When a Zn atom (neighbours O at 1.98, 1.98, 2.01 and 2.09 Å; nearest metal Zn at 2.80 Å; 4.44 Å from the defect) at interstitial H (charge 0; as H on metal; nearest metals Zn at 1.7 Å, In at 2.2 Å, Zn at 2.5 Å, Ga at 2.8 Å and In at 3.1 Å) in InGaZnO4 (amorphous, low density, 5.24 g/cm³) is calculated with DFT (r2SCAN) (remark: a learned potential made the glass; the structure isn't a minimum in HSE06; the isotropic part lacks core polarization; this form is never the stable one in HSE06), the ⁶⁷Zn Fermi contact coupling constant is -3.7 MHz, the principal value of A(⁶⁷Zn) with the smallest magnitude is -0.6 MHz, the zinc-67 principal hyperfine parameter A of intermediate magnitude is -4.9 MHz and the zinc-67 principal hyperfine parameter A of largest magnitude is -5.7 MHz.